ωB97M-V//ωB97X-D3(BJ) predicts that gaseous RhF5⁺ (cation of: rhodium pentafluoride) has a lowest-energy spin multiplicity of 4. ωB97M-V//ωB97X-D3(BJ) predicts that gaseous Hf(MeCp)Me(OMe)⁻ (anion of: methoxo(methyl)(methylcyclopentadienyl)hafnium) (remark: more diffuse functions might bind the anion more) has a lowest-energy spin multiplicity of 1. ωB97M-V//ωB97X-D3(BJ) predicts that gaseous MoOFCl⁻ (anion of: chlorofluorooxomolybdenum) has a lowest-energy spin multiplicity of 2. ωB97M-V//PBE0-D3(BJ) predicts that gaseous CF2 has a spin multiplicity 2S+1 of the electronic ground state of 1. ωB97M-V//ωB97X-D3(BJ) predicts that gaseous CoI(CO)2 (name: dicarbonyliodocobalt) has a lowest-energy spin multiplicity of 3. ωB97M-V//ωB97X-D3(BJ) predicts that gaseous RuI(CO)2⁺ (cation of: dicarbonyliodoruthenium) has a lowest-energy spin multiplicity of 1. ωB97M-V//ωB97X-D3(BJ) predicts that gaseous Mo(allyl) (name: (allyl)molybdenum) has a lowest-energy spin multiplicity of 4. ωB97M-V//ωB97X-D3(BJ) gives gaseous Si(vinyl) (name: vinylsilicon) a lowest-energy spin multiplicity of 2. ωB97M-V//ωB97X-D3(BJ) predicts that gaseous Co(PF3)3⁺ (cation of: tris(trifluorophosphine)cobalt) has a lowest-energy spin multiplicity of 3. ωB97M-V//ωB97X-D3(BJ) predicts that gaseous HfCl2(OMe)⁻ (anion of: dichloro(methoxo)hafnium) has a lowest-energy spin multiplicity of 1. ωB97M-V//ωB97X-D3(BJ) predicts that gaseous RuBr3 (name: ruthenium tribromide) has a lowest-energy spin multiplicity of 4. ωB97M-V//ωB97X-D3(BJ) gives gaseous Si(NH2)2 (name: diamidosilicon) a lowest-energy spin multiplicity of 1.